Simulation summary

clean Si(001)-2×1, strained by +3.0% in its plane, reaction AsH3(g) → AsH2* + H* (dissociative adsorption) at the two atoms of one dimer (bare Si and bare Si), 2.51 nm² cell by HSE06-D3(BJ)//r2SCAN+rVV10 (remark: not checked against measurements) => adsorption energy before reaction, E(adsorbed) − E(separated) -1.16 eV, E$_{rxn}$ (product vs. separated reactants) -2.65 eV
hydroxylated α-quartz SiO$_2$(0001) with 9.7 geminal silanols per nm², etch step (*O)2SiF(OH) + HCl(g) → (*O)SiClF(OH) + *OH (HCl breaking the Si-O back bond), cell area 1.44 nm² by RPBE//r2SCAN+rVV10 (remark: not checked against measurements) => E$_{ads}$ of the reactant prior to reaction (more negative = stronger binding) 0.03 eV, product energy with respect to the separated reactants 1.20 eV, reaction energy ΔE = E(product) − E(separated reactants), most favorable site found 0.67 eV